formula; functional; remark; result
an O vacancy holding one H in amorphous In-Ga-Zn oxide (In:Ga:Zn = 4:1:1); HSE06 (relaxed in HSE06); "a learned potential made the glass; not checked against measurements"; standard deviation over sites of the reaction energy per H for filling the vacancy from H2 gas, charge state 0 empty and +1 filled, Fermi level at the CBM 0.19 eV
H at an O vacancy site in amorphous In Al oxide with In and Al in the atomic ratio 2:1; DD-PBE0; "a learned potential made the glass; not checked against measurements"; "standard deviation over sites of the reaction energy per H for filling the vacancy from H2 gas, charge state 0 empty and +1 filled, Fermi level at the CBM 0.26 eV; standard deviation over sites of the reaction energy per H for filling the vacancy from H2 gas, charge state +2 empty and +1 filled, Fermi level at the CBM 0.48 eV"